Simulation summary

Q: What does HSE06 give for YbLu2F8 (Cm)?
A: The calculated Eg (direct) is 3.24 eV.

Q: What does HSE06 give for BeCO3 (Ama2, #40)?
A: The calculated Eg (direct) is 8.00 eV.

Task: estimate the HSE06 result for CsAuBr4 (P21/c).
Answer: calculated Eg (direct) 2.51 eV

Q: What does HSE06 give for 6H-CsF3Mn?
A: The calculated Eg (direct) is 5.74 eV.

Q: What does HSE06 give for KCaCl3 (R-3)?
A: The calculated Eg (direct) is 6.99 eV.

Task: estimate the HSE06 result for Bi2F2GaLiO4 (P2/c, #13).
Answer: calculated Eg (direct) 4.47 eV and calculated density 7.39 g/cm³

Q: What does HSE06 give for FeNaO2 (I-42d, #122)?
A: The calculated Eg (direct) is 4.78 eV and the calculated density is 3.41 g/cm³.
In experiments on FeNaO2 (phase not stated), the density is 4.05 g/cm³.

Task: estimate the HSE06 result for Al3SeS2Cl3 (Pmn21).
Answer: calculated Eg (direct) 4.70 eV